Calculated properties

Within r2SCAN-D4//rev-vdW-DF2, solid Nb(NMe2)4Cl (molecular crystal, space group P21/c, 4 formula units per primitive cell, hypothetical packing copied from the Ta analogue) (remark: the same calculation in rev-vdW-DF2 missed its lab check on differences between like compounds) is found to have an E_sub (no ZPE or thermal corrections) of 93.8 kJ/mol, a sublimation enthalpy at 298 K, estimated as the static lattice energy magnitude minus 2RT of 88.8 kJ/mol and a dispersion component (D4) of the static energy of sublimation of 55.6 kJ/mol.
the sublimation Pr(C2H12B2N)3(s) → Pr(C2H12B2N)3(g) (C2H12B2N has SMILES [BH3-][N+]([BH3-])(C)C) (chain structure, space group P21/c, 4 formula units per primitive cell) was studied in PBE0-D4//rev-vdW-DF2 (remark: the same calculation in rev-vdW-DF2 missed its lab check on differences between like compounds), where its E_sub (no ZPE or thermal corrections) equals 205.1 kJ/mol, its sublimation enthalpy at 298 K, estimated as the static lattice energy magnitude minus 2RT equals 200.1 kJ/mol and its dispersion component (D4) of the static energy of sublimation equals 107.2 kJ/mol.
Within rev-vdW-DF2, solid Mo(C7H7O2)(allyl)(CO)2 (C7H7O2 has SMILES COC([O-])=C1C=CC=C1) (molecular crystal, space group C2/c, 4 formula units per primitive cell) (remark: this method missed its lab check on differences between like compounds; this functional's sublimation energies depend on the pseudopotentials) is found to have an E_sub (no ZPE or thermal corrections) of 119.0 kJ/mol, a sublimation enthalpy at 298 K, estimated as the static lattice energy magnitude minus 2RT of 114.1 kJ/mol, an E(unrelaxed isolated molecule) − E(crystal per molecule) of 130.8 kJ/mol and a negative of the intramolecular strain energy in the crystal of -11.8 kJ/mol.
solid Ga(C6H14NS)2Cl (C6H14NS has SMILES CN(C)CC(C)(C)[S-]) (molecular crystal, space group P212121, 4 formula units per primitive cell, hypothetical packing copied from the In analogue) was studied in r2SCAN-D4//rev-vdW-DF2 (remark: the same calculation in rev-vdW-DF2 missed its lab check on differences between like compounds), where its E_sub (no ZPE or thermal corrections) equals 115.0 kJ/mol, its sublimation enthalpy at 298 K, estimated as the static lattice energy magnitude minus 2RT equals 110.0 kJ/mol and its dispersion component (D4) of the static energy of sublimation equals 73.0 kJ/mol.
the process 2 CdI2(cr) → Cd2I4(g) (layered structure, space group P-3m1, 1 formula unit per primitive cell) was studied in r2SCAN+rVV10//rev-vdW-DF2 (remark: the same calculation in rev-vdW-DF2 missed its lab check on differences between like compounds), where its E_sub (no ZPE or thermal corrections) equals 218.6 kJ/mol and its latent heat of sublimation at 298 K equals 213.9 kJ/mol.
Within r2SCAN+rVV10//rev-vdW-DF2, solid Ti(C18H24N2)(NMe2)2 (C18H24N2 has SMILES CC1(C)CC(C)(C)CC(c2ccc[n-]2)(c2ccc[n-]2)C1) (molecular crystal, space group P21/c, 4 formula units per primitive cell) (remark: the same calculation in rev-vdW-DF2 missed its lab check on differences between like compounds) is found to have an E_sub (no ZPE or thermal corrections) of 152.7 kJ/mol and a sublimation enthalpy at 298 K, estimated as the static lattice energy magnitude minus 2RT of 147.8 kJ/mol.
solid Zr(C5Me5)(BH4)3 (molecular crystal, space group P-1, 2 formula units per primitive cell) was studied in PBE0-D4//rev-vdW-DF2 (remark: the same calculation in rev-vdW-DF2 missed its lab check on differences between like compounds), where its E_sub (no ZPE or thermal corrections) equals 89.8 kJ/mol, its sublimation enthalpy at 298 K, estimated as the static lattice energy magnitude minus 2RT equals 84.8 kJ/mol and its dispersion component (D4) of the static energy of sublimation equals 90.3 kJ/mol.
Within r2SCAN-D4//rev-vdW-DF2, solid Ga(C7H9N)Cl3 (C7H9N has SMILES Cc1cncc(C)c1) (molecular crystal, space group P-1, 2 formula units per primitive cell) (remark: the same calculation in rev-vdW-DF2 missed its lab check on differences between like compounds) is found to have an E_sub (no ZPE or thermal corrections) of 118.6 kJ/mol, a latent heat of sublimation at 298 K of 111.7 kJ/mol and a dispersion component (D4) of the static energy of sublimation of 55.7 kJ/mol.
the sublimation Ga2(OSiMe3)2Cl4(s) → Ga2(OSiMe3)2Cl4(g) (molecular crystal, space group P21/c, 2 formula units per primitive cell, hypothetical packing copied from the Al analogue) was studied in rev-vdW-DF2 (remark: this method missed its lab check on differences between like compounds; this functional's sublimation energies depend on the pseudopotentials), where its E_sub (no ZPE or thermal corrections) equals 108.8 kJ/mol, its latent heat of sublimation at 298 K equals 104.2 kJ/mol, its E(unrelaxed isolated molecule) − E(crystal per molecule) equals 111.3 kJ/mol and its negative of the intramolecular strain energy in the crystal equals -2.5 kJ/mol.
the sublimation 1/3 Cu3(C5H4F3N2)3(s) → CuC5F3H4N2(g) (C5H4F3N2 has SMILES Cc1cc(C(F)(F)F)n[n-]1) (molecular crystal, space group Cc, 2 formula units per primitive cell) was studied in rev-vdW-DF2 (remark: this method missed its lab check on differences between like compounds; this functional's sublimation energies depend on the pseudopotentials), where its E_sub (no ZPE or thermal corrections) equals 323.6 kJ/mol and its sublimation enthalpy at 298 K, estimated as the static lattice energy magnitude minus 2RT equals 318.7 kJ/mol.
Within PBE0-D4//rev-vdW-DF2, solid Ga(C8H14NO)(NMe2)2 (C8H14NO has SMILES CC([O-])=CC(C)=NC(C)C) (molecular crystal, space group P21/c, 4 formula units per primitive cell) (remark: the same calculation in rev-vdW-DF2 missed its lab check on differences between like compounds) is found to have an E_sub (no ZPE or thermal corrections) of 106.1 kJ/mol, a sublimation enthalpy at 298 K, estimated as the static lattice energy magnitude minus 2RT of 101.2 kJ/mol and a dispersion component (D4) of the static energy of sublimation of 113.7 kJ/mol.
solid In(C11H24N3)3 (C11H24N3 has SMILES CCN(CC)C(=NC(C)C)[N-]C(C)C) (molecular crystal, space group C2/c, 2 formula units per primitive cell) was studied in r2SCAN+rVV10//rev-vdW-DF2 (remark: the same calculation in rev-vdW-DF2 missed its lab check on differences between like compounds), where its E_sub (no ZPE or thermal corrections) equals 171.8 kJ/mol and its sublimation enthalpy at 298 K, estimated as the static lattice energy magnitude minus 2RT equals 166.8 kJ/mol.
solid Ti(hmds)(C5H5)Cl2 (molecular crystal, space group P-1, 2 formula units per primitive cell) was studied in r2SCAN-D4//rev-vdW-DF2 (remark: the same calculation in rev-vdW-DF2 missed its lab check on differences between like compounds), where its E_sub (no ZPE or thermal corrections) equals 107.5 kJ/mol, its sublimation enthalpy at 298 K, estimated as the static lattice energy magnitude minus 2RT equals 102.6 kJ/mol and its dispersion component (D4) of the static energy of sublimation equals 69.0 kJ/mol.
Within PBE0-D4//rev-vdW-DF2, solid Hf(C11H19O2)4 (C11H19O2 has SMILES CC(C)C(=O)C=C([O-])CC(C)(C)C) (molecular crystal, space group C2/c, 2 formula units per primitive cell) (remark: the same calculation in rev-vdW-DF2 missed its lab check on differences between like compounds) is found to have an E_sub (no ZPE or thermal corrections) of 160.9 kJ/mol, a latent heat of sublimation at 298 K of 158.7 kJ/mol and a dispersion component (D4) of the static energy of sublimation of 199.8 kJ/mol.
Within r2SCAN+rVV10//rev-vdW-DF2, solid In(C9H15N2)(Me)2 (C9H15N2 has SMILES CC(C)(C)NCc1ccc[n-]1) (molecular crystal, space group P21/c, 4 formula units per primitive cell, hypothetical packing copied from the Al analogue) (remark: the same calculation in rev-vdW-DF2 missed its lab check on differences between like compounds; the real compound may be bridged, and far less volatile) is found to have an E_sub (no ZPE or thermal corrections) of 121.5 kJ/mol and a sublimation enthalpy at 298 K, estimated as the static lattice energy magnitude minus 2RT of 116.5 kJ/mol.
Within r2SCAN-D4//rev-vdW-DF2, solid Ni(C8H17N4)2 (C8H17N4 has SMILES CN(C)N=CC=N[N-]C(C)(C)C) (molecular crystal, space group P-1, 2 formula units per primitive cell) (remark: the same calculation in rev-vdW-DF2 missed its lab check on differences between like compounds) is found to have an E_sub (no ZPE or thermal corrections) of 124.7 kJ/mol, a sublimation enthalpy at 298 K, estimated as the static lattice energy magnitude minus 2RT of 119.7 kJ/mol and a dispersion component (D4) of the static energy of sublimation of 83.4 kJ/mol.
solid Zr(C15H27NSi)(C5H5)(Me) (C15H27NSi has SMILES Cc1c(C)c(C)[c-]([Si](C)(C)[N-]C(C)(C)C)c1C) (molecular crystal, space group Pna21, 4 formula units per primitive cell, an ordered model of a disordered crystal) was studied in rev-vdW-DF2 (remark: this method missed its lab check on differences between like compounds; this functional's sublimation energies depend on the pseudopotentials), where its E_sub (no ZPE or thermal corrections) equals 128.2 kJ/mol, its sublimation enthalpy at 298 K, estimated as the static lattice energy magnitude minus 2RT equals 123.2 kJ/mol, its E(unrelaxed isolated molecule) − E(crystal per molecule) equals 130.6 kJ/mol and its negative of the intramolecular strain energy in the crystal equals -2.4 kJ/mol.
solid Pd(C8H5F3NO)2 (C8H5F3NO has SMILES [O-]C(=Cc1ccccn1)C(F)(F)F) (molecular crystal, space group P-1, 2 formula units per primitive cell) was studied in r2SCAN-D4//rev-vdW-DF2 (remark: the same calculation in rev-vdW-DF2 missed its lab check on differences between like compounds), where its E_sub (no ZPE or thermal corrections) equals 147.6 kJ/mol, its sublimation enthalpy at 298 K, estimated as the static lattice energy magnitude minus 2RT equals 142.6 kJ/mol and its dispersion component (D4) of the static energy of sublimation equals 90.6 kJ/mol.
solid Al(C7H11N2)(Me)2 (C7H11N2 has SMILES CN(C)Cc1ccc[n-]1) (molecular crystal, space group P21/c, 4 formula units per primitive cell) was studied in r2SCAN-D4//rev-vdW-DF2 (remark: the same calculation in rev-vdW-DF2 missed its lab check on differences between like compounds), where its E_sub (no ZPE or thermal corrections) equals 92.5 kJ/mol, its sublimation enthalpy at 298 K, estimated as the static lattice energy magnitude minus 2RT equals 87.5 kJ/mol and its dispersion component (D4) of the static energy of sublimation equals 49.9 kJ/mol.
Within r2SCAN+rVV10//rev-vdW-DF2, the sublimation 1/2 Ga2(tBu)4(C2H4N)2(s) → GaC10H22N(g) (C2H4N has SMILES [CH-]=NC) (molecular crystal, space group P21/c, 2 formula units per primitive cell) (remark: the same calculation in rev-vdW-DF2 missed its lab check on differences between like compounds) is found to have an E_sub (no ZPE or thermal corrections) of 195.9 kJ/mol and a sublimation enthalpy at 298 K, estimated as the static lattice energy magnitude minus 2RT of 190.9 kJ/mol.
Within PBE0-D4//rev-vdW-DF2, solid CH3BCl5NSi (SMILES CN(B(Cl)Cl)[Si](Cl)(Cl)Cl) (molecular crystal, space group P21/m, 2 formula units per primitive cell) (remark: the same calculation in rev-vdW-DF2 missed its lab check on differences between like compounds) is found to have an E_sub (no ZPE or thermal corrections) of 78.7 kJ/mol, a latent heat of sublimation at 298 K of 74.0 kJ/mol and a dispersion component (D4) of the static energy of sublimation of 87.0 kJ/mol.
Within r2SCAN-D4//rev-vdW-DF2, solid C9H27Ge3P (SMILES [CH3][Ge]([CH3])([CH3])[P]([Ge]([CH3])([CH3])[CH3])[Ge]([CH3])([CH3])[CH3]) (molecular crystal, space group P21/c, 4 formula units per primitive cell, hypothetical packing copied from the Si analogue) (remark: the same calculation in rev-vdW-DF2 missed its lab check on differences between like compounds) is found to have an E_sub (no ZPE or thermal corrections) of 81.7 kJ/mol, a sublimation enthalpy at 298 K, estimated as the static lattice energy magnitude minus 2RT of 76.7 kJ/mol and a dispersion component (D4) of the static energy of sublimation of 60.2 kJ/mol.
Within r2SCAN-D4//rev-vdW-DF2, solid Ba(C14H23)2(thf) (C14H23 has SMILES CC(C)c1cc(C(C)C)c(C(C)C)[cH-]1) (molecular crystal, space group C2/c, 2 formula units per primitive cell, hypothetical packing copied from the Sr analogue) (remark: the same calculation in rev-vdW-DF2 missed its lab check on differences between like compounds) is found to have an E_sub (no ZPE or thermal corrections) of 162.7 kJ/mol, a sublimation enthalpy at 298 K, estimated as the static lattice energy magnitude minus 2RT of 157.8 kJ/mol and a dispersion component (D4) of the static energy of sublimation of 106.0 kJ/mol.
Within PBE0-D4//rev-vdW-DF2, solid Sc(C5H7O3)3 (C5H7O3 has SMILES COC(=O)C=C(C)[O-]) (molecular crystal, space group P-1, 2 formula units per primitive cell, hypothetical packing copied from the Al analogue) (remark: the same calculation in rev-vdW-DF2 missed its lab check on differences between like compounds) is found to have an E_sub (no ZPE or thermal corrections) of 125.0 kJ/mol, a sublimation enthalpy at 298 K, estimated as the static lattice energy magnitude minus 2RT of 120.0 kJ/mol and a dispersion component (D4) of the static energy of sublimation of 133.6 kJ/mol.
Within rev-vdW-DF2, solid Cu(C7H10)(tfac) (C7H10 has SMILES C=C(C)C#CCC) (molecular crystal, space group P-1, 2 formula units per primitive cell) (remark: this method missed its lab check on differences between like compounds; this functional's sublimation energies depend on the pseudopotentials) is found to have an E_sub (no ZPE or thermal corrections) of 117.9 kJ/mol, a latent heat of sublimation at 298 K of 113.3 kJ/mol, an E(unrelaxed isolated molecule) − E(crystal per molecule) of 120.2 kJ/mol and a negative of the intramolecular strain energy in the crystal of -2.3 kJ/mol.
Within rev-vdW-DF2, the sublimation 1/2 Cu2(C10H21N2)2(s) → CuC10H21N2(g) (C10H21N2 has SMILES CCC(C)N=C(C)[N-]C(C)CC) (molecular crystal, space group C2/c, 2 formula units per primitive cell, an ordered model of a disordered crystal) (remark: this method missed its lab check on differences between like compounds; the crystal's structure is less sure, from a coarse mesh; this functional's sublimation energies depend on the pseudopotentials) is found to have an E_sub (no ZPE or thermal corrections) of 286.5 kJ/mol and a latent heat of sublimation at 298 K of 280.9 kJ/mol.
Within PBE0-D4//rev-vdW-DF2, the sublimation 2 Cu(O2CtBu)(s) → Cu2C10H18O4(g) (chain structure, space group P-1, 10 formula units per primitive cell) (remark: the same calculation in rev-vdW-DF2 missed its lab check on differences between like compounds) is found to have an E_sub (no ZPE or thermal corrections) of 136.4 kJ/mol and a sublimation enthalpy at 298 K, estimated as the static lattice energy magnitude minus 2RT of 131.4 kJ/mol.
the sublimation In2(C6H14NO)2(Me)4(s) → In2(C6H14NO)2(Me)4(g) (C6H14NO has SMILES CNCC(C)(C)C[O-]) (molecular crystal, space group P21/c, 2 formula units per primitive cell, hypothetical packing copied from the Al analogue) was studied in rev-vdW-DF2 (remark: this method missed its lab check on differences between like compounds; this functional's sublimation energies depend on the pseudopotentials), where its E_sub (no ZPE or thermal corrections) equals 137.5 kJ/mol, its sublimation enthalpy at 298 K, estimated as the static lattice energy magnitude minus 2RT equals 132.5 kJ/mol, its E(unrelaxed isolated molecule) − E(crystal per molecule) equals 145.5 kJ/mol and its negative of the intramolecular strain energy in the crystal equals -8.1 kJ/mol.
Within rev-vdW-DF2, solid Zr(C13H19)(C7H7) (C13H19 has SMILES C=C(C)[CH-]C1=CCC2CC1C2(C)C, C7H7 has SMILES C1=CC=C[CH-]C=C1) (molecular crystal, space group P212121, 4 formula units per primitive cell) (remark: this method missed its lab check on differences between like compounds; this functional's sublimation energies depend on the pseudopotentials) is found to have an E_sub (no ZPE or thermal corrections) of 129.2 kJ/mol, a sublimation enthalpy at 298 K, estimated as the static lattice energy magnitude minus 2RT of 124.2 kJ/mol, an E(unrelaxed isolated molecule) − E(crystal per molecule) of 132.3 kJ/mol and a negative of the intramolecular strain energy in the crystal of -3.1 kJ/mol.
solid Ag(C8H23Si3)(C11H20N2) (C8H23Si3 has SMILES CC[Si-]([Si](C)(C)C)[Si](C)(C)C, C11H20N2 has SMILES CC(C)(C)n1[c-][n+](C(C)(C)C)cc1) (molecular crystal, space group P-1, 2 formula units per primitive cell) was studied in r2SCAN+rVV10//rev-vdW-DF2 (remark: the same calculation in rev-vdW-DF2 missed its lab check on differences between like compounds), where its E_sub (no ZPE or thermal corrections) equals 157.1 kJ/mol and its latent heat of sublimation at 298 K equals 153.3 kJ/mol.
Within PBE0-D4//rev-vdW-DF2, the sublimation Zn2(C5Me5)2(s) → Zn2(C5Me5)2(g) (molecular crystal, space group P-1, 2 formula units per primitive cell) (remark: the same calculation in rev-vdW-DF2 missed its lab check on differences between like compounds) is found to have an E_sub (no ZPE or thermal corrections) of 115.5 kJ/mol, a latent heat of sublimation at 298 K of 112.0 kJ/mol and a dispersion component (D4) of the static energy of sublimation of 146.4 kJ/mol.
Within r2SCAN-D4//rev-vdW-DF2, solid C8H22Cl2Ge3N2 (SMILES [CH3][Ge]([CH3])([CH3])[N]1CC[N]([Ge]([CH3])([CH3])[CH3])[Ge]1([Cl])[Cl]) (molecular crystal, space group Pbcn, 4 formula units per primitive cell, hypothetical packing copied from the Si analogue) (remark: the same calculation in rev-vdW-DF2 missed its lab check on differences between like compounds) is found to have an E_sub (no ZPE or thermal corrections) of 96.8 kJ/mol, a sublimation enthalpy at 298 K, estimated as the static lattice energy magnitude minus 2RT of 91.9 kJ/mol and a dispersion component (D4) of the static energy of sublimation of 65.5 kJ/mol.